DFT results

* BaHf2F10 (space group #15): r²SCAN mean Bader atomic volume of barium 24.5 Å^3, mean Bader atomic volume of hafnium 9.6 Å^3, mean Bader atomic volume of fluorine 15.1 Å^3
* C16H10N4O4 (space group #2): r2SCAN+rVV10 C–H nearest-neighbor distance 1.08 angstrom, C–N nearest-neighbor distance 1.15 angstrom, C–O nearest-neighbor distance 1.21 angstrom, C–C nearest-neighbor distance 1.38 angstrom